Computed values

We ran DFT (PBEsol) on Tl on Si's site in diamond cubic Si in Fd-3m (charge -1) and found that its Tl–Si distance to the 4 nearest Si neighbors is 2.51 Å and its Tl–Si stretching force constant for the 4 nearest Si neighbors is 7.0 eV/Å².